Within transition-state theory on rev-vdW-DF2//r2SCAN+rVV10, MoOF4 adsorbed on pristine Cu(111) (0.88 nm² periodic slab, gas held at 10 Pa) (remark: this method missed its lab check on desorption) is found to have a log10(equilibrium coverage) of the molecularly adsorbed species at 250 °C, as a fraction of sites and with reactions neglected of -7.8. Within PBEsol on rescaled r2SCAN geometries, nitrogen in an interstitial position (N_i) in Ru2Al3 in #139 (ground-state configuration, N adjacent to 2 Al and 4 Ru, N2 gas as the N reservoir) (remark: not checked against measurements) is found to have an energy of solution ΔE_sol (ZPE not included) of 0.24 eV and an energy of solution corrected for zero-point vibrations using r2SCAN frequencies of 0.27 eV. Within scalar-relativistic LDA, the O–Sn pair (neutral atoms, isolated) (energy: CM frame, scattering: classical, potential: repulsive part, state: lowest found) (remark: not checked against measurements) is found to have a transport cross-section σ_tr at E = 100 eV of 3.02 Å², a transport cross-section σ_tr at E = 300 eV of 1.78 Å², a transport cross-section σ_tr at E = 1000 eV of 0.885 Å² and a transport cross-section σ_tr at E = 3000 eV of 0.403 Å². Within harmonic transition-state theory on RPBE//rev-vdW-DF2, the reaction MoCp2(NH)* + H* → MoCp(NH)* + CpH* on Mo/N-terminated β-Mo2N(001) (remark: the program warned about an electronic state; a lower path, on which other bonds change too, may exist) is found to have a log10 of the site-normalized forward rate constant in s⁻¹ at unit coverages, 200 °C of -0.5, a log10 of the site-normalized forward rate constant in s⁻¹ at unit coverages, 300 °C of 2.1 and a log10 of the site-normalized forward rate constant in s⁻¹ at unit coverages, 400 °C of 3.9. The reaction SiHCl3(g) → SiHCl2* + Cl* (dissociative adsorption) at the two atoms of one dimer (bare Si and bare Si) on Si0.75Ge0.25(001) 2×1 surface with spectator H adatoms away from the reaction site (surface supercell of 2.41 nm²) was studied in RPBE//r2SCAN+rVV10 (remark: not checked against measurements; one random arrangement of the alloy), where its precursor-state adsorption energy before reaction (negative = bound) equals 0.14 eV and its E(product) − E(separated reactants) equals -1.51 eV. Within HSE06-D3//r2SCAN+rVV10, RuCpEt(CO)2 adsorbed on β-Si3N4(0001) with 6.0 F and 6.0 NH per nm² (coverage 0.67 × 10¹⁴ cm⁻², molecular state) (remark: not checked against measurements) is found to have an E_ad (negative values indicate attraction to the surface) of -0.69 eV. A substitutional lead impurity at the aluminum site (Pb_Al) in aluminum nitride (1E20 defects/cc, defect charge -1, free-carrier scattering off) was studied in r2SCAN + T-matrix and Boltzmann transport (remark: this method missed its lab check on dopants that give free carriers), where its average phonon-defect relaxation rate 1/τ at 2 THz, mass mismatch only equals 11 ns⁻¹, its average phonon-defect relaxation rate 1/τ at 3 THz, mass mismatch only equals 250 ns⁻¹, its average phonon-defect relaxation rate 1/τ at 4 THz, mass mismatch only equals 460 ns⁻¹, its average phonon-defect relaxation rate 1/τ at 6 THz, mass mismatch only equals 81 ns⁻¹, its average phonon-defect relaxation rate 1/τ at 8 THz, mass mismatch only equals 56 ns⁻¹ and its average phonon-defect relaxation rate 1/τ at 12 THz, mass mismatch only equals 77 ns⁻¹. Within transition-state theory on r2SCAN+rVV10, the reaction Si-H* + Ru(C6H6)(chd) → Si-Ru(C6H6)(chd·H)* (Ru(C6H6)(chd) = (benzene)(1,3-cyclohexadiene)ruthenium) on Si(100)-(2×1) with two H per dimer, one on each dimer atom (1.18 nm² periodic slab, gas held at 10 Pa) (remark: this method missed its lab check on sticking probabilities; a lower path may exist; the product can fall back, so it assumes a further step that takes 1 s; with estimated vibrations) is found to have a log10 of the site-normalised net rate (s⁻¹) at 150 °C, parallel reactions not considered of -11.5, a log10 of the site-normalised net rate (s⁻¹) at 250 °C, parallel reactions not considered of -10.7, a log10 of the site-normalised net rate (s⁻¹) at 350 °C, parallel reactions not considered of -11.4 and a log10 of the site-normalised net rate (s⁻¹) at 450 °C, parallel reactions not considered of -11.9.